{"formula": "V_O complex with 2 N replacing 2 neighboring O, near the a-SiO2/a-InGaZnO4 interface", "case": "z = 2.2 Å into amorphous InGaZnO4, with z = 0 at interface 1", "xc": "HSE06", "remark": "one site in one model; a lower structure may be missing; not checked against measurements", "passivation reaction energy (exothermic negative), chemical potentials from N2 and O2 molecules, Fermi level at midgap of amorphous InGaZnO4 [eV]": 9.28}